DFT results

compound, space group, functional, remark, energy of formation [eV per atom], observed
Si3Ge5, Cm, PBE, -, 0.03, -
Mg3SeTe2, "P3m1, #156", LDA, -, -0.95, -
W2N, I41/amd, PBE+rVV10L, doubtful: it includes the strain energy of another functional's geometry, -0.14, W2N (Fm-3m): formation enthalpy = -17.2 kcal/mol (298 K)
Pb3Sn2ZnS6, "P4mm, #99", r²SCAN, -, -0.54, -